Calculated properties

Within DFT (r2SCAN), TlBiSeTe (R3m) ((0001) in-plane biaxial strain of -2%) is found to have a strain-induced change in total energy of 5.127 meV per atom and a ⟨σ∥⟩ (tension positive) of -1.222 GPa.